Calculated properties

Formula; Symmetry; Case; Functional; Remark; Result
Cu; Fm-3m, cubic; self-supporting film (orientation (110), thickness 0.76 nm), 6 atomic layers thick, top surface covered by an ordered chlorine overlayer at 5.5 atoms nm⁻², T = 300 K, current ∥ [001]; PBEsol on rescaled r2SCAN geometries; not checked against measurements; "ballistic conductance per unit width G/W 8.26 G₀/nm; ballistic electrical conductance divided by cross-section area 0.846 ×10¹⁵ S/m²; conductance per unit cross section relative to bulk in the ballistic limit 0.757; relative conductivity σ/σ_bulk (constant-τ approximation, same τ for both) 0.572; ballistic conductance normalised by that of the bare film for the same transport direction 0.799"
bare Rh(111) surface; -; "surface Rh atom (bonded to 9 Rh, and to O of the adsorbate; 0.1 Å above the adsorbate-free surface's top heavy atom; one of 2 alike) beside intact adsorbed acetylacetone (enol), adsorbate coverage of 1.01 per nm²"; RPBE ΔSCF on r2SCAN+rVV10 geometries; its lab check passed, but had no case like this; "binding energy of the Rh 3d5/2 photoemission line (zero at the Fermi level, calibrated using one measured line) 306.85 eV; ΔBE(Rh 3d5/2) vs. the substrate peak -0.37 eV"
diamond cubic Si; Fd-3m, cubic; Au on a lattice site, charge +1, spin 1, about Cs symmetry, nucleus: Si with 4 Si at 2.34 to 2.36 Å, 3.88 Å from the atom with the most spin, mean of 2 alike; PBEsol on HSE06 geometries; "the ground state is unsure; the isotropic part lacks core polarization"; "²⁹Si isotropic hyperfine coupling constant -5.01 MHz; axial spin-dipolar term b of the ²⁹Si A-tensor (A∥ = a_iso + 2b) -1.81 MHz"
CN-covered Al/Ni-terminated NiAl(110); -; slab area 0.94 × 10⁻¹⁴ cm² per cell; rev-vdW-DF2; "at best metastable in rev-vdW-DF2; lies above a mixture of thinner and denser layers in rev-vdW-DF2; may be far too high, as forms that rebuild the surface were set aside"; "surface work function at 11.7 adsorbates/nm² 8.71 eV; q_Bader per adsorbate (average, 11.7 nm⁻²) -0.80 e"